DFT results

When orthorhombic Co3 O8 Os1 [Immm] is calculated with r2SCAN meta-GGA, the elongation of the equilibrium shape is 1.17, the flatness of the equilibrium shape is 1.28, the share of the equilibrium shape on its main form of face is 34 %, the mean surface energy of the equilibrium shape is 1.317 J/m² and the formation energy of a 5 nm particle is -1.108 eV per atom. When rhombohedral Cr1 Se8 Ti3 [R-3m] is calculated with r2SCAN+rVV10 (remark: the magnetic order is undecided), the largest atomic moment is 2.71 μB, the magnetisation is 0.00 T, the size of the spin polarisation at Fermi level is 0.00 % and the lead of parallel spins over the best other order is -3 meV per magnetic atom. When the (001) surface of SbTe2F6 [P-1] is calculated with r2SCAN+rVV10, the surface energy is 0.21 J/m². We ran r2SCAN+rVV10 on RbSbF5 [P1] and found that its depth of the self-trapped hole's level is 3.31 eV and its hole self-trapping energy is 1.293 eV. When Zn2SnGeAs4 [I-4] is calculated with r2SCAN+rVV10, the net magnetic moment is 0.00 μB per atom. When orthorhombic Ba1 Ir1 Zn2 [Cmcm] is calculated with r2SCAN meta-GGA, the density is 8.30 g/cm³, the energy above competing phases is 51 meV/atom, the cohesive energy is 3.36 eV/atom and the states at Fermi level is 0.66 per eV per atom. When ZrSe3 [P21/m] is calculated with an optimally tuned hybrid (PBE-based), the tuned share of exact exchange at short range is 26.6 % and the spread of the Wannier function that it's tuned on is 2.76 Å². We ran r2SCAN meta-GGA on gamma-germanium nitride (100) (alt. termination) and found that its surface energy is 2.12 J/m². When Ba3Si2B6O16 [P-1] is calculated with G0W0@r2SCAN, the calculated band gap by G0W0 is 8.76 eV. When orthorhombic Ba1 Pd3 Sb1 (121) [Imma] is calculated with r2SCAN+rVV10, the surface energy is 1.07 J/m². When orthorhombic Mo3 Si3 W2 (321) [Ibam] is calculated with r2SCAN meta-GGA, the work function is 4.41 eV. When orthorhombic Br4 Li1 Te1 (111) [Cccm] is calculated with r2SCAN+rVV10, the surface energy is 0.18 J/m². When Lu11Y12PdO24(O2)12 [Cm] is calculated with r2SCAN meta-GGA, the formation energy is -3.06 eV per atom. We ran r2SCAN meta-GGA on V2Fe3Pt3 [Pmmm] and found that its largest atomic moment is 3.04 μB, its magnetisation is 0.40 T and its size of the spin polarisation at Fermi level is 80 %. When monoclinic Hf3 O1 Zr1 [Cm] is calculated with RPBE, the adsorption energy of H by RPBE is -1.13 eV. We ran r2SCAN+rVV10 on the (100) surface of Mg2SnGeN4 [Pc] and found that its surface energy is 1.98 J/m². We ran r2SCAN meta-GGA on orthorhombic Al4 Gd1 [Imma] and found that its shear modulus is 60 GPa and its Young's modulus is 143 GPa. We ran HSE06 hybrid DFT on orthorhombic Ge1 O18 W6 [Amm2] and found that its calculated band gap is 0.00 eV. We ran r2SCAN meta-GGA on monoclinic Nb1 P64 V15 [C2] and found that its shear modulus is 60 GPa and its Young's modulus is 146 GPa. We ran r2SCAN meta-GGA on tetragonal Cd2 Ru1 Tm2 [I4/mmm] and found that its formation energy is -0.43 eV per atom. When HfSiTe [P4/nmm] is calculated with r2SCAN+rVV10, the calculated band gap is 0.00 eV. We ran r2SCAN meta-GGA on tetragonal As1 Ce1 Cu1 H1 [P4/nmm] (remark: the magnetic order is undecided) and found that its net magnetic moment is 0.25 μB per atom. We ran HSE06 hybrid DFT on BiInO4 [Cmmm] and found that its calculated band gap is 0.70 eV. We ran DFT (PBEsol) on orthorhombic Ba3 In2 Sn3 [Cmcm] and found that its shear modulus is 17 GPa and its Young's modulus is 43 GPa. When tetragonal CZTS [I-42m] is calculated with r2SCAN+rVV10, averaged at 300 K, the mean hole mass is 0.74 mₑ. When Ag4Bi2O5 [Pnna] is calculated with r2SCAN meta-GGA, the net magnetic moment is 0.00 μB per atom. When orthorhombic barium digermanate [Cmce] is calculated with HSE06 hybrid DFT, the volume is 12.3 Å³ per atom. We ran r2SCAN meta-GGA on Li2ZnF4 [C2/m] and found that its density is 3.25 g/cm³, its energy above competing phases is 26 meV/atom and its cohesive energy is 4.06 eV/atom. We ran r2SCAN meta-GGA on delafossite copper gallium oxide and found that its formation energy is -1.50 eV per atom. When tetragonal Mo4 Si3 V1 (001) [I4/mcm] is calculated with BEEF-vdW, on RPBE's structures, the adsorption energy of H by BEEF-vdW is -0.70 eV, the adsorption energy of Cl by BEEF-vdW is -2.22 eV and the adsorption energy of H less that of Cl by BEEF-vdW is 1.52 eV. We ran r2SCAN meta-GGA on interstitial He in MnFe7 [I4/mmm] and found that its binding energy of one added He atom is -3.77 eV, its volume that one added He atom takes up is 7.4 Å³ and its change of the cell's net moment with one He atom added is 0.42 μB. When ZrNb3 [Immm] is calculated with r2SCAN meta-GGA, the volume is 19.1 Å³ per atom.